O at the (10-13)[1-210] symmetric tilt grain boundary in hcp Ru, boundary loaded with 1.5 solute atoms per nm²
functional: PBEsol
remark: the same calculation in r2SCAN missed its lab check
ΔE_seg of the lowest-energy segregation site vs. the most stable bulk Ru site (negative = favourable): -1.16 eV

bare Cu(111), S atom (in CH3S; bonded to C, and to 2 Cu of the surface; one of 2 alike) of reacted Me2S2 (split into 2 × CH3S (on Cu)), coverage 1.14 per nm²
functional: r2SCAN+rVV10
remark: other products may be lower
length of the S–C bond: 1.84 angstrom
S(adsorbate)-Cu(surface) bond distance: 2.26 angstrom
height h above the top non-H atom of the adsorbate-free slab: 1.9 angstrom